Simulation summary

strontium magnesium platinum silicide (SrMg2PtSi) in I4mm, (100) surface, film 11.0 angstroms in thickness by r2SCAN+D3(BJ) -> density of states within about 0.2 eV of the Fermi level 0.524 states/eV per atom
Cr-Ir compound CrIr in P4/mmm by r2SCAN (remark: doubtful: the cells may be in different spin or electronic states, so their differences needn't come from the stated change) -> density of states within about 0.2 eV of the Fermi level 0.818 states/eV per atom